r²SCAN gives Ba2 Pt1 Rh1 Sn4 [#38] an interband ε2 (0.5 eV) of 37, an interband ε2 (0.75 eV) of 24, an interband ε2 (1 eV) of 19, an interband ε2 (1.25 eV) of 14, an interband ε2 (1.5 eV) of 12 and an interband ε2 (2 eV) of 11.
r2SCAN+rVV10 shifted to the HSE06 gap predicts that ordered SnTe0.25S0.75 [#31] has a theoretical onset above band gap of 0.05 eV, an onset of direct absorption at 10 per μm of 1.26 eV, a direct absorption at 589 nm of 53 per μm and an efficiency of an ideal solar cell 0.5 μm thick by direct absorption of 23.8 %.
r2SCAN+rVV10 gives Pu(SO4)(TeO3) [P21/c] a mean Bader charge (Pu) of 2.62 e, a mean Bader charge (Te) of 2.47 e, a mean Bader charge (S) of 4.07 e and a mean Bader charge (O) of -1.31 e.
r²SCAN predicts that Y2AuZn4Al3 [P-4m2] has a mean Bader charge (Y) of 1.66 e, a mean Bader charge (Au) of -1.39 e, a mean Bader charge (Zn) of -1.09 e and a mean Bader charge (Al) of 0.80 e.